r²SCAN run on half-Heusler ScNiBi finished: electrons per atom (filled shells, Sc 3d) = 1.9, band centre from the valence band top (filled shells, Sc 3d) = -2.28 eV, electrons per atom (filled shells, Ni 3d) = 9.0, band centre from the valence band top (filled shells, Ni 3d) = -2.15 eV, electrons per atom (filled shells, Bi 6s) = 1.7, band centre from the valence band top (filled shells, Bi 6s) = -11.78 eV
r²SCAN run on hexagonal Ni2PdCu6 (P-6m2, hexagonal) finished: log moment slope with log volume = 3.31, hydrostatic bulk modulus = 170 GPa
r²SCAN+rVV10 run on monoclinic KTl2RhCl6 (P2_1/c, monoclinic) finished: mean Bader charge (K) = 0.85 e, mean Bader charge (Tl) = 0.75 e, mean Bader charge (Rh) = 1.05 e, mean Bader charge (Cl) = -0.57 e
r²SCAN run on rhombohedral Mn3CrSe6 (R3, rhombohedral) finished: mean Bader charge (Mn) = 1.19 e, mean Bader charge (Cr) = 1.24 e, mean Bader charge (Se) = -0.80 e
r²SCAN run on monoclinic nickel diphosphide (C2/c, monoclinic) finished: electron mass (at 11° from a) = 0.086 m_e, electron mass (at 11° from the normal to the ab plane) = 0.50 m_e, electron mass (along b) = 0.75 m_e
r²SCAN+U run on monoclinic FePO4·2H2O (P2_1/c, monoclinic) finished: electrons per atom (filled shells, O 2p) = 5.1, band centre from the valence band top (filled shells, O 2p) = -2.99 eV
r²SCAN run on monoclinic La3Pd3Al8 (C2/m, monoclinic) finished: volume = 20.0 Å³/atom
r²SCAN run on cubic Zr4Zn2N (Fd-3m, cubic) finished: states at the Fermi level = 0.73 per eV per atom
r²SCAN run on cubic HfMnCu4 (F-43m, cubic) finished: states at the Fermi level per eV per atom of its element (Hf 5d) = 1.13, states at the Fermi level per eV per atom of its element (Mn 3d) = 0.58, states at the Fermi level per eV per atom of its element (Cu 3d) = 0.17
r²SCAN+U run on orthorhombic Rb2MnO3 (Cmcm, orthorhombic) finished: electron mass (along c) = 1.5 m_e, electron mass (along a) = 13 m_e, electron mass (along b) = 34 m_e
r²SCAN+rVV10 run on C14H16N4S2Si (P-1) finished: formation energy = -0.06 eV/atom
r²SCAN run on orthorhombic barium molybdate(VI) (Pnma, orthorhombic) finished: mean Bader charge (Ba) = 1.70 e, mean Bader charge (Mo) = 2.66 e, mean Bader charge (O) = -1.09 e
r²SCAN run on TaIrAu (Imm2) finished: resistivity times mean free path along worst axis = 45.7 ×10⁻¹⁶ Ω m²
r²SCAN run on tetragonal ScRu4B4 (I4_1/acd, tetragonal) finished: permittivity at 633 nm (ε1) = 7.3, permittivity at 633 nm (ε2) = 29
r²SCAN+rVV10 run on TaOF3 (Cmcm) finished: hole density of states mass = 3.1 m_e, effective density of valence states at 300 K = 1.4e+20 per cm³, distance to the next valence band = 0.39 eV
r²SCAN+rVV10 run on monoclinic NaTl2InI4 (P2/m, monoclinic) finished: formation energy = -0.82 eV/atom
r²SCAN run on tetragonal Rh5PtGa4 (P4/mmm, tetragonal) finished: net magnetic moment = 0.06 μB/atom
r²SCAN run on monoclinic NiCuZn (C2/c, monoclinic) finished: unscreened plasma energy of free electrons = 6.50 eV, least unscreened plasma energy over polarisations = 5.47 eV, lowest plasmon = 11.29 eV, plasmonic quality −ε1/ε2 at 633 nm = 0.44, sunlight absorbed by an opaque piece = 33 %, daylight through a 10 nm film = 26 %
r²SCAN+rVV10 run on monoclinic digallium tetraiodide (C2/m, monoclinic) finished: electron density of states mass = 0.62 m_e, effective density of conduction states at 300 K = 1.2e+19 per cm³, distance to the next conduction band = 1.25 eV, hole mass = 0.96 m_e, hole density of states mass = 2.9 m_e, effective density of valence states at 300 K = 1.2e+20 per cm³
r²SCAN+rVV10 run on orthorhombic Mg6SnBi2 (Immm, orthorhombic) finished: mean Bader basin volume (Mg) = 10.2 Å³, mean Bader basin volume (Sn) = 63.4 Å³, mean Bader basin volume (Bi) = 62.3 Å³
r²SCAN run on orthorhombic Hf4PdCu (Cmmm, orthorhombic) (remark: metallic, and in good metals electrons carry most of the heat) finished: bulk over shear modulus = 2.37, longitudinal sound speed = 4.05 km/s, transverse sound speed = 2.10 km/s, mean sound speed = 2.35 km/s, Debye temperature = 263 K, minimum lattice thermal conductivity = 0.65 W/(m K)
r²SCAN+rVV10 run on orthorhombic Cs2CdI3Cl (Immm, orthorhombic) finished: hole mass (along b) = 0.97 m_e, hole mass (along c) = 7.1 m_e, hole mass (along a) = 31 m_e
r²SCAN+rVV10 run on C10H15N3OS (P-1) finished: electrons per atom (filled shells, N 2p) = 3.7, band centre from the valence band top (filled shells, N 2p) = -4.77 eV, electrons per atom (filled shells, S 3p) = 3.9, band centre from the valence band top (filled shells, S 3p) = -3.08 eV
r²SCAN+U+rVV10 run on tetragonal K3NiCl6 (P4/mnc, tetragonal) finished: calculated least direct gap = 0.54 eV